| formula | symmetry | theory | result |
|---|---|---|---|
| CsLu2F7 | Cmmm | r²SCAN | electron effective mass m* 0.54 m_e |
| ZrTiZnIn | P4mm | r²SCAN | ⟨μ_spin(Ti)⟩ including induced moments 1.23 μ_B |
| Y3Mn2Co7 | R-3m | r²SCAN | average Bader charge of Y 1.53 e; average Bader charge of Mn 0.10 e; average Bader charge of Co -0.68 e |
| Ba2Sc2Si2O | I4/mmm | r²SCAN+rVV10 | cell volume per atom 24.3 Å3/atom |